First-principles data

* bare Mo(110), one impact of a neutral 75 eV Ar atom, incident along the normal, on a line that passes 0.87 Å from Mo at the top and 0.84 Å from Mo 2.1 Å below the top, slab at 0 K: r2SCAN molecular dynamics (remark: one trajectory, not a mean) kinetic energy of the reflected Ar 2.37 eV, share of its energy that the reflected Ar keeps 3.2 %, exit angle of the reflected Ar (from the normal) 13 degrees, scattering angle of the reflected Ar (from its incident direction) 167 degrees
* o-HfO<sub>2</sub> (Pca2<sub>1</sub>), complex of lanthanum incorporated on the hafnium sublattice and lanthanum incorporated on the hafnium sublattice, charge -1, spin 1/2, about C1 symmetry, nucleus: Hf with 7 O at 2.10 to 2.15 Å, 2.13 Å from the atom with the most spin: r2SCAN on HSE06 geometries (remark: this charge is never the stable one; the defect's images may have set the spin's place; the electron may be partly the host's own) net spin on the atom (in its Voronoi cell) -0.007 electrons
* reaction Ni(CH2CHCH2)(Cp)* → Ni(CH2CCH2)(Cp)* + H* on Ni-terminated δ-Ni2Si(100) (axes b < a < c) precovered with 7.6 H per nm², periodic surface cell of 1.05 square nanometres: harmonic transition-state theory on rev-vdW-DF2 (remark: this method missed its lab check on clean surfaces' barriers; the surface itself rearranges; the layer rearranges into a higher form than its reference, and a lower one may exist; only an estimate, as no saddle converged; may be too fast, as any rise to the separated fragments isn't counted) log10 of the reaction probability per collision from the gas (300 °C, if the layer doesn't block it) 0.0
* MgZn<sub>3</sub>Se<sub>4</sub> (P-43m), strontium incorporated on the magnesium sublattice, atomically ordered alloy: DD-RSH-CAM distance from the Sr atom to its nearest neighbour, Se (charge +2) 2.85 Å, displacement of the Sr atom from the lattice site (charge +2) 1.81 Å, distance from the Sr atom to its nearest neighbour, Se (charge 0) 2.85 Å, displacement of the Sr atom from the lattice site (charge 0) 0.04 Å
* single adatom of W on Cu(111) with one quarter of its top-layer sites taken by Ti: PBEsol (remark: not checked against measurements; the adatom is metastable, as it's lower once it enters or rearranges the surface; the added element's arrangement is assumed) hopping diffusion barrier in the easiest direction 0.084 eV
* C-type Y<sub>2</sub>O<sub>3</sub>, complex of interstitial hydrogen and interstitial hydrogen, charge +1, spin 1/2, about C1 symmetry, nucleus: O with 4 Y at 2.21 to 2.33 Å, 2.55 Å from the atom with the most spin: r2SCAN on HSE06 geometries (remark: this charge is never the stable one; in a test radical the isotropic part was over 25% off the all-electron value) isotropic ¹⁷O hyperfine coupling a -13.9 MHz, axial ¹⁷O hyperfine coupling b (A∥ = a + 2b) -9.30 MHz
* reaction Rh(cod)(Cp)* → Rh(cod)* + (Cp)* on Rh(100), cod: 1,5-cyclooctadiene: harmonic transition-state theory on RPBE//rev-vdW-DF2 (remark: the path may rise further; only an estimate, as no saddle converged) log10 of the forward rate constant in s⁻¹ (200 °C) 4.1, log10 of the forward rate constant in s⁻¹ (300 °C) 5.5, log10 of the forward rate constant in s⁻¹ (400 °C) 6.5, log10 of the backward rate constant in s⁻¹ (300 °C, per site at unit coverages) -10.9, log10 of the reaction probability per collision from the gas (300 °C) -9.7
* GaAs, complex of silicon incorporated on the arsenic sublattice and the gallium vacancy, μ<sub>tot</sub>(q = 0) = 0 μB, μ<sub>tot</sub>(q = -1) = 1 μB: HISS (remark: it has rearranged away from the named sites; the same atoms are lower as another defect; one charge is never the lowest (negative U); one vibration describes it poorly; such barriers missed their lab check, and real ones can be far lower) classical capture barrier from the configuration-coordinate curves (electron capture at charge 0) 0.39 eV
* diamond cubic Si (Fd-3m), Au on Si's site next to N on Si's site, net spin 2 μB at charge 0 and 1 μB at charge -1: DD-r2SCAN + one-dimensional multiphonon theory with HSE06 coupling (remark: the spin is unsure; from an extrapolated curve; such values missed their lab check badly, and real capture can be far faster) direct multiphonon capture cross-section at 300 K (electron capture at charge 0) 9.4e-19 cm²
* amorphous In-Ga oxide (In:Ga = 2:1), Ga atom (bonded to 4 O at 1.84 to 1.88 Å), defect-free, quenched sample 7: r2SCAN (remark: such values missed their lab check; a learned potential made the glass) quadrupole coupling C_Q of ⁷¹Ga 29.4 MHz, field-gradient asymmetry η 0.15
* hydroxylated β-Ga2O3(010), with 5.8 terminal OH and 5.8 bridging OH per nm², reaction O-H* + SnI4 → O-SnI3* + HI (first ligand exchange), 1.37 nm² cell: RPBE//r2SCAN+rVV10 (remark: r2SCAN+rVV10 missed its lab check on barriers; a higher saddle may lie on the way) activation barrier (largest rise from a minimum to a saddle) 0.93 eV, reverse barrier (largest rise from a minimum to a saddle) 0.19 eV
* hydroxylated (101) face of α-cristobalite SiO<sub>2</sub> with 4.9 OH nm⁻² present as single silanols, band of the Si-O stretch of OH bonded to Si (mixed with the motion of the slab's own bonds; the higher in wavenumber of 2 such; one mode per cell) at the reacting site after the step O-Ru(C5H5)* + H2O → O-Ru(OH)* + CpH (earlier: RuCp2 binds at O-H and loses Cp as CpH), slab model with a cell area of 1.6 nm²: rev-vdW-DF2 (remark: not checked against measurements; the product may have lower forms) infrared intensity (per cell, field normal to the surface) 69 km/mol
* a-Ga-Zn-O (cation ratio Ga:Zn = 1:1), Zn atom (bonded to 5 O; 2.65 Å from the defect) at interstitial H (charge +1; as a hydroxyl; nearest metals Zn at 2.3 Å, Ga at 2.6 Å, Ga at 2.6 Å, Zn at 2.6 Å and Zn at 2.7 Å): HSE06 on r2SCAN geometries (remark: such values missed their lab check; a learned potential made the glass) quadrupole coupling C_Q of ⁶⁷Zn 13.2 MHz
* solid LaCl<sub>3</sub> (P63/m), etch reaction LaCl3(s) + 3 Htfac(g) → La(tfac)3(g) + 3 HCl(g) (tfac = trifluoroacetylacetonate): rev-vdW-DF2//r2SCAN+rVV10 (remark: only r2SCAN+rVV10 has a lab check's verdict) overall reaction energy per atom removed 2.20 eV
* a-In-Ga-O (cation ratio In:Ga = 1:5), O atom (neighbours Ga at 1.81 Å (which has 4 O), Ga at 1.84 Å (4 O), Ga at 2.04 Å (3 O); 2.94 Å from the defect) at an O vacancy (charge 0; the missing O was bonded to 4 Ga; nearest metals Ga at 1.5 Å, Ga at 2.0 Å, Ga at 2.3 Å, Ga at 2.4 Å and Ga at 3.3 Å), spectral broadening 1 eV, measured ZnO peak used as the energy calibration standard: LAK with a full core hole on r2SCAN geometries (remark: such values missed their lab check; a learned potential made the glass) onset of the O K-edge absorption (where the cross-section reaches 0.25 Mb) 532.14 eV, centroid of the O K-edge absorption (over 528 to 548 eV) 538.64 eV, peak energy of the O K-edge absorption (1st of 2 peaks) 535.3 eV, peak energy of the O K-edge absorption (2nd of 2 peaks) 546.4 eV
* SiMe3Cl adsorbed on bare diamond(100), with symmetric dimers (2×1), coverage 0.99 per nm², intact: r2SCAN+rVV10 (remark: this method missed its lab check; a lower magnetic state wasn't used; at best metastable, as a reacted form is lower in r2SCAN+rVV10) adsorption energy (negative if bound) -0.46 eV